{"formula": "Hf2Au3", "sg": "P4/nmm", "case": "(100) surface, 3.5 Å film", "xc": "TM", "work function [eV]": 4.15}
{"formula": "InHf5 (110) surface", "sg": "P4/mmm", "case": "thickness t = 4.4 Å", "xc": "DFT-PBEsol", "work function [eV]": 4.14}